Calculated properties

## Ru3AlGe2 (P4/mmm, #123)
DFT-r2SCAN results
optical absorption per unit volume of a small spherical particle in water between 400 and 700 nm: 11 μm²/μm³
optical absorption per unit volume of a small spherical particle in water between 700 and 1350 nm: 12 μm²/μm³

## SrLa2MgIr (P4/mmm, #123)
DFT-r2SCAN results
optical absorption per unit volume of a small spherical particle in water between 400 and 700 nm: 26 μm²/μm³
optical absorption per unit volume of a small spherical particle in water between 700 and 1350 nm: 6.3 μm²/μm³

## Mg2RhAu3 (Pm, #6)
DFT-r2SCAN results
optical absorption per unit volume of a small spherical particle in water between 400 and 700 nm: 17 μm²/μm³
optical absorption per unit volume of a small spherical particle in water between 700 and 1350 nm: 5.6 μm²/μm³

## La4RhZn3 (P4/mmm, #123)
DFT-r2SCAN results
optical absorption per unit volume of a small spherical particle in water between 400 and 700 nm: 19 μm²/μm³
optical absorption per unit volume of a small spherical particle in water between 700 and 1350 nm: 5.4 μm²/μm³

## La3Rh2Al4 (C2/m, #12)
DFT-r2SCAN results
optical absorption per unit volume of a small spherical particle in water between 400 and 700 nm: 18 μm²/μm³
optical absorption per unit volume of a small spherical particle in water between 700 and 1350 nm: 4.7 μm²/μm³

## ε-Cu3Sb (Pmmn)
DFT-r2SCAN results
optical absorption per unit volume of a small spherical particle in water between 400 and 700 nm: 12 μm²/μm³
optical absorption per unit volume of a small spherical particle in water between 700 and 1350 nm: 4.0 μm²/μm³

## Rh4Zn2InSn (P4/mmm, #123)
DFT-r2SCAN results
optical absorption per unit volume of a small spherical particle in water between 400 and 700 nm: 17 μm²/μm³
optical absorption per unit volume of a small spherical particle in water between 700 and 1350 nm: 6.1 μm²/μm³

## AcNiGa2 (Cmmm)
DFT-r2SCAN results
optical absorption per unit volume of a small spherical particle in water between 400 and 700 nm: 18 μm²/μm³
optical absorption per unit volume of a small spherical particle in water between 700 and 1350 nm: 6.1 μm²/μm³

## PtAgBi (F-43m, #216)
DFT-r2SCAN results
optical absorption per unit volume of a small spherical particle in water between 400 and 700 nm: 18 μm²/μm³
optical absorption per unit volume of a small spherical particle in water between 700 and 1350 nm: 5.7 μm²/μm³

## RhPdCu (P4/nmm)
DFT-r2SCAN results
optical absorption per unit volume of a small spherical particle in water between 400 and 700 nm: 13 μm²/μm³
optical absorption per unit volume of a small spherical particle in water between 700 and 1350 nm: 2.6 μm²/μm³

## CuPt-ordered In2SbAs
r²SCAN+rVV10 results
optical absorption per unit volume of a small spherical particle in water between 400 and 700 nm: 8.4 μm²/μm³
optical absorption per unit volume of a small spherical particle in water between 700 and 1350 nm: 1.4 μm²/μm³

## LaRhGa2 (P21/m, #11)
DFT-r2SCAN results
optical absorption per unit volume of a small spherical particle in water between 400 and 700 nm: 15 μm²/μm³
optical absorption per unit volume of a small spherical particle in water between 700 and 1350 nm: 5.8 μm²/μm³

## Hf3Ga3Al (Cmcm, #63)
DFT-r2SCAN results
optical absorption per unit volume of a small spherical particle in water between 400 and 700 nm: 14 μm²/μm³
optical absorption per unit volume of a small spherical particle in water between 700 and 1350 nm: 6.3 μm²/μm³

## Mg2RhCu3 (R-3m, #166)
DFT-r2SCAN results
optical absorption per unit volume of a small spherical particle in water between 400 and 700 nm: 18 μm²/μm³
optical absorption per unit volume of a small spherical particle in water between 700 and 1350 nm: 4.2 μm²/μm³

## Y2RhSe (Cmcm, #63)
DFT-r2SCAN results
optical absorption per unit volume of a small spherical particle in water between 400 and 700 nm: 19 μm²/μm³
optical absorption per unit volume of a small spherical particle in water between 700 and 1350 nm: 7.8 μm²/μm³

## Hf3NbC2As2 (P3m1, #156)
DFT-r2SCAN results
optical absorption per unit volume of a small spherical particle in water between 400 and 700 nm: 14 μm²/μm³
optical absorption per unit volume of a small spherical particle in water between 700 and 1350 nm: 5.4 μm²/μm³

## IrCu5Al6 (Immm, #71)
DFT-r2SCAN results
optical absorption per unit volume of a small spherical particle in water between 400 and 700 nm: 13 μm²/μm³
optical absorption per unit volume of a small spherical particle in water between 700 and 1350 nm: 4.1 μm²/μm³

## Ca2LaSc (P4mm, #99)
DFT-r2SCAN results
optical absorption per unit volume of a small spherical particle in water between 400 and 700 nm: 33 μm²/μm³
optical absorption per unit volume of a small spherical particle in water between 700 and 1350 nm: 5.0 μm²/μm³

## La8Bi3SbTe4 (R-3m, #166)
r²SCAN+rVV10 results
optical absorption per unit volume of a small spherical particle in water between 400 and 700 nm: 11 μm²/μm³
optical absorption per unit volume of a small spherical particle in water between 700 and 1350 nm: 13 μm²/μm³

## La2Pt4Si3Sb (P-4m2, #115)
DFT-r2SCAN results
optical absorption per unit volume of a small spherical particle in water between 400 and 700 nm: 20 μm²/μm³
optical absorption per unit volume of a small spherical particle in water between 700 and 1350 nm: 7.7 μm²/μm³

## InHfTe2 (R3m, #160)
r²SCAN+rVV10 results
optical absorption per unit volume of a small spherical particle in water between 400 and 700 nm: 15 μm²/μm³
optical absorption per unit volume of a small spherical particle in water between 700 and 1350 nm: 6.5 μm²/μm³

## ZrNb5Mo6 (Immm)
DFT-r2SCAN results
optical absorption per unit volume of a small spherical particle in water between 400 and 700 nm: 12 μm²/μm³
optical absorption per unit volume of a small spherical particle in water between 700 and 1350 nm: 3.8 μm²/μm³

## Y3ScMg4 (P4/mmm, #123)
DFT-r2SCAN results
optical absorption per unit volume of a small spherical particle in water between 400 and 700 nm: 21 μm²/μm³
optical absorption per unit volume of a small spherical particle in water between 700 and 1350 nm: 6.9 μm²/μm³

## NiRhAl2 (P4/mmm)
DFT-r2SCAN results
optical absorption per unit volume of a small spherical particle in water between 400 and 700 nm: 24 μm²/μm³
optical absorption per unit volume of a small spherical particle in water between 700 and 1350 nm: 7.2 μm²/μm³

## Nb3PdCu (I4mm, #107)
DFT-r2SCAN results
optical absorption per unit volume of a small spherical particle in water between 400 and 700 nm: 10 μm²/μm³
optical absorption per unit volume of a small spherical particle in water between 700 and 1350 nm: 4.0 μm²/μm³

## CuV2Se4 (Fd-3m, #227)
DFT-r2SCAN results
optical absorption per unit volume of a small spherical particle in water between 400 and 700 nm: 12 μm²/μm³
optical absorption per unit volume of a small spherical particle in water between 700 and 1350 nm: 12 μm²/μm³

## Ca3In2 (C2/c, #15)
DFT-r2SCAN results
optical absorption per unit volume of a small spherical particle in water between 400 and 700 nm: 34 μm²/μm³
optical absorption per unit volume of a small spherical particle in water between 700 and 1350 nm: 5.4 μm²/μm³

## Pt3Ag5 (C2/m)
DFT-r2SCAN results
optical absorption per unit volume of a small spherical particle in water between 400 and 700 nm: 20 μm²/μm³
optical absorption per unit volume of a small spherical particle in water between 700 and 1350 nm: 3.6 μm²/μm³

## Ce6Mg23Sn (Fm-3m, #225)
DFT-r2SCAN results
optical absorption per unit volume of a small spherical particle in water between 400 and 700 nm: 17 μm²/μm³
optical absorption per unit volume of a small spherical particle in water between 700 and 1350 nm: 5.0 μm²/μm³

## Fe6RhPt (P4/mmm, #123)
DFT-r2SCAN results
optical absorption per unit volume of a small spherical particle in water between 400 and 700 nm: 15 μm²/μm³
optical absorption per unit volume of a small spherical particle in water between 700 and 1350 nm: 5.1 μm²/μm³

## La8Cu2Zn (C2/m)
DFT-r2SCAN results
optical absorption per unit volume of a small spherical particle in water between 400 and 700 nm: 17 μm²/μm³
optical absorption per unit volume of a small spherical particle in water between 700 and 1350 nm: 3.7 μm²/μm³

## Sr4Ag3Au (Pmm2, #25)
DFT-r2SCAN results
optical absorption per unit volume of a small spherical particle in water between 400 and 700 nm: 40 μm²/μm³
optical absorption per unit volume of a small spherical particle in water between 700 and 1350 nm: 7.7 μm²/μm³